* 4H-SiC, (0001)-plane biaxial strain: +0.75%: non-SCC DFTB (tight binding) wavenumber of the lowest-lying optical phonon at the Brillouin zone centre (negative if imaginary) 200.0 cm⁻¹
* NbTaN₂ (space group Pmm2): DFT-LDA wavenumber of the lowest-lying optical phonon at the Brillouin zone centre (negative if imaginary) 211.2 cm⁻¹
* ZrTiMo2Si4 (space group Pmm2): r²SCAN density of states N(E) averaged over approximately EF ± 0.2 eV 0.565 states/eV per atom
* CuBa₂Sc₂O₆ (space group I4/mmm): r²SCAN density of states N(E) averaged over approximately EF ± 0.4 eV 0.104 states/eV per atom
* Ru4Co (space group R-3m): GGA-PBE lattice parameter along the a axis 2.674 Å, length of lattice vector c 32.36 Å, D_calc 11.52 g/cc, average nearest-neighbour interatomic distance 2.630 Å, shortest bond length from Ru to its first coordination sphere 2.601 Å, maximum first-shell bond length around ruthenium 2.694 Å
* γ-Si₃N₄ (space group Fd3̄m), +1.6% biaxial strain parallel to (110), zero out-of-plane strain: GGA-PBEsol total energy per atom referenced to zero strain 10.10 meV per atom, avg. in-plane stress (+ = tension) 12.07 GPa
* BaLiAs (space group P6̄m2): GW (G0W0 from LDA) calculated lowest direct band-gap energy E_dir 0.791 eV
* Sn₂CaBaO₆ (space group P4/mmm), -2.4% biaxial strain parallel to (001), zero out-of-plane strain: DFT-LDA average nearest-neighbour interatomic distance 2.141 Å, shortest bond length from O to its first coordination sphere 1.972 Å, maximum first-shell bond length around oxygen 2.052 Å